DFT results

Formula, Space group, Case, Theory, Maximum PM-phase persistent d-shell moment [Bohr magnetons], Largest instantaneous d-shell magnetic moment [Bohr magnetons]
NiSi2, "Fm-3m, cubic", "Ir_Si, 1-in-16 replacement", PBEsol+DMFT, 0.038, 0.983